[r2SCAN+D4] AgBa2F8La (I4/mmm) (remark: doubtful): m_h* (harmonic average over directions) = 9.022 m_e
[r2SCAN] Au4CuY (R3m): calculated VBM–CBM gap = 0.0 eV
[HSE06] ordered Ca0.25Ba0.75 (Fm-3m): calculated VBM–CBM gap = 0.0 eV
[r2SCAN] MgCdCuInSe4 (Cm): formation energy from the elements = -0.8 eV/atom
[MACE-MPA-0 (machine-learned potential)] AlLuO6Y2 (P3m1): volume = 12 Å³/atom
[LDA] In2Mg (C2/c) (remark: doubtful: it includes the strain energy of another functional's geometry): formation energy from the elements = -0.1 eV/atom
[MACE-MPA-0 (machine-learned potential)] SrH4O2Br2 (C2/m) (remark: doubtful: it relaxed to a cell whose proportions differ from the given one's by over 8%): formation energy from the elements = -1.6 eV/atom; vs expt.: SrH4O2Br2 (phase not stated): formation enthalpy -1330 kJ/mol (single crystal)
[PBEsol] AgBa2 (R-3m): formation energy from the elements = -0.1 eV/atom